## adsorbed layer of NH₂ on Si-terminated TaSi₂(101̄2), 1.53 nm² cell
r2SCAN+rVV10//rev-vdW-DF2 results
remark: not checked against measurements; the surface itself rearranges; lies above a mixture of thinner and denser layers in rev-vdW-DF2; may be far too high, as forms that rebuild the surface were set aside
mean formation energy per adsorbate (14.4 per nm², against NH3(g) and H2(g)): -0.39 eV

## α-quartz SiO₂, nitrogen interstitial, charge -2, spin 1/2, about C1 symmetry, nucleus: O with 2 Si at 1.59 to 1.62 Å, 3.1 Å from the atom with the most spin
HSE06 results
remark: this charge is never the stable one
principal ¹⁷O hyperfine value (smallest in size): -2.31 MHz
principal ¹⁷O hyperfine value (middle in size): -2.37 MHz
principal ¹⁷O hyperfine value (largest in size): -4.58 MHz
core-polarization part of the isotropic ¹⁷O hyperfine coupling: 0.33 MHz

## amorphous In-Ga-Zn oxide (In:Ga:Zn = 3:1:2), O atom (bonded to 1 In and 2 Ga; 3.95 Å from the defect) at interstitial H (charge -1; as H on metal; nearest metals In at 1.8 Å, In at 2.1 Å, Zn at 2.6 Å, Ga at 3.1 Å and In at 3.2 Å)
r2SCAN results
remark: not checked against measurements; a learned potential made the glass; usually not the lowest form at this charge; without the cell's charged background, about 0.2 eV higher per unit of positive charge; with the core hole its sign may differ
initial-state O 1s binding-energy shift (relative to its element's mean in the defect-free film): 0.12 eV
initial-state O 1s binding-energy shift (relative to the same atom without the defect): 0.01 eV

## NiAl (Pm-3m), in uniaxial strain normal to (111), lateral lattice held
r2SCAN results
true tensile stress (at 1.2% tensile strain): 4.03 GPa
true tensile stress (at 3% tensile strain): 9.28 GPa
true tensile stress (at 6% tensile strain): 16.3 GPa
true tensile stress (at 9% tensile strain): 21.3 GPa
true tensile stress (at 12% tensile strain): 25.0 GPa